Simulation summary

According to HSE06, K1 Nb1 O9 Rb2 Ta2 (space group P3m1) has a second-order elastic constant C11 of 238.4 GPa, a second-order elastic constant C12 of 84.33 GPa, a second-order elastic constant C13 of 46.58 GPa, a second-order elastic constant C33 of 241.3 GPa, a second-order elastic constant C44 of 25.56 GPa and a highest Gamma-point phonon wavenumber of the calculated cell of 888.1 cm^-1.
According to PBEsol, neutral tin on the palladium site (Sn_Pd) (site 2 of 3) in As1 Pd4 Sn3 Sr2 (space group P-4m2) (vs. pure elements, 30 atoms/cell) has a formation energy E_f of 0.71 eV.
According to MACE-MPA-0 (machine-learned potential), Au6 Cu5 (space group Immm) (remark: without LO-TO splitting) has a highest optical phonon frequency at Γ of 188 cm^-1.
According to PBEsol, Au2 La1 Zn2 (space group I4/mmm) (remark: without LO-TO splitting) has a highest optical phonon frequency at Γ of 164 cm^-1.
At the PBEsol level, B4 Os1 Pu1(010) surface (space group Cmmm) (t_film = 4.7 Å) (remark: not the ground state) shows a ⟨d_NN⟩ of 1.992 Å, a film thickness t from the outermost nuclear positions of 3.692 Å and a smallest interatomic separation of 1.756 Å.
According to LDA, the neutral hydrogen interstitial (H_i) in As1 Na2 Tl1 (space group P21/m) (vs. pure elements, 32 atoms/cell) (remark: doubtful: it includes the strain energy of another functional's geometry) has a formation energy E_f of 0.25 eV.
According to r2SCAN, a neutral vacant titanium site (Va_Ti) in N4 Sc3 Ti1 (space group Cmmm) (vs. pure elements, 32 atoms/cell) has a formation energy E_f of 5.68 eV.
At the r²SCAN+rVV10+SOC level, ordered In0.4Ga0.6P0.2Sb0.8(11-20) surface (space group R3m) (t_film = 4.3 Å) (remark: doubtful: it includes the strain energy of another functional's geometry) shows a surface energy σ of 0.45 J m⁻².